Calculated properties

## bare W(110) versus amorphous Si₃N₄ with 4.3 NH₂ and 4.3 NH per nm², initial uptake of bis(ethylbenzene)molybdenum after the inhibitor bis(dimethylamino)dimethylsilane (100 Pa; a full layer wherever it stays), precursor at 10 Pa
transition-state theory on optB88-vdW//r²SCAN+rVV10 (no better than guessing on published processes) results
remark: r2SCAN+rVV10 missed its lab check on sticking probabilities; first steps on ideal surfaces, not a film's selectivity; one patch of a glass that a learned potential made; the slab has a lower form; this approach missed its lab check on selectivity; uptake on Si3N4 is rough; uptake on W(110) is rough
log10 of the uptake selectivity for W(110) over Si₃N₄ (ratio of rates) at 150 °C: 5.2
log10 of the uptake selectivity for W(110) over Si₃N₄ (ratio of rates) at 250 °C: 4.2
log10 of the uptake selectivity for W(110) over Si₃N₄ (ratio of rates) at 350 °C: 3.5